Simulation summary

r2SCAN run on monoclinic Sr5Cu2 (C2/c) finished: shortest Sr–Cu distance = 3.15 angstrom
r²SCAN+rVV10 run on triclinic C12H10Cl2NNaO5 (P-1) finished: shortest C–Cl distance = 1.74 angstrom, shortest Na–O distance = 2.28 angstrom
r2SCAN run on orthorhombic SrSn2F11 (Cmmm) finished: shortest Sn–F distance = 1.94 angstrom, first-neighbor distance r(F–F) = 2.16 angstrom, shortest Sr–F distance = 2.53 angstrom
r2SCAN run on triclinic GdSc3(BO3)4 (P-1) finished: shortest B–O distance = 1.37 angstrom, shortest Sc–O distance = 2.06 angstrom, shortest Gd–O distance = 2.30 angstrom
r2SCAN run on cubic CaNi4In (F-43m) finished: first-neighbor distance r(Ni–Ni) = 2.45 angstrom, shortest Ni–In distance = 2.89 angstrom, shortest Ca–Ni distance = 2.90 angstrom
r²SCAN+rVV10 run on trigonal TlCaInCl6 (P-31c) finished: shortest In–Cl distance = 2.53 angstrom, shortest Ca–Cl distance = 2.73 angstrom, shortest Tl–Cl distance = 3.15 angstrom
r2SCAN run on cubic ZrCoNiZn (F-43m) finished: shortest Co–Zn distance = 2.62 angstrom, shortest Zr–Co distance = 2.62 angstrom, shortest Zr–Ni distance = 2.62 angstrom
r2SCAN run on orthorhombic MnPd4Pt (Cmmm) finished: shortest Mn–Pd distance = 2.73 angstrom, shortest Pd–Pt distance = 2.75 angstrom
r2SCAN run on orthorhombic La2Pd5Sn3 (Ibam) finished: shortest Pd–Sn distance = 2.59 angstrom, shortest La–Pd distance = 3.13 angstrom
r2SCAN run on Yb(BH4)2 (Fddd) finished: shortest B–H distance = 1.22 angstrom, shortest Yb–H distance = 2.31 angstrom
r2SCAN run on hexagonal SrAlSn (P-6m2) finished: shortest Al–Sn distance = 2.64 angstrom, shortest Sr–Al distance = 3.28 angstrom, shortest Sr–Sn distance = 3.45 angstrom
r²SCAN+rVV10 run on monoclinic RbTlAgCl6 (C2) finished: shortest Ag–Cl distance = 2.46 angstrom, shortest Tl–Cl distance = 2.51 angstrom, shortest Rb–Cl distance = 3.22 angstrom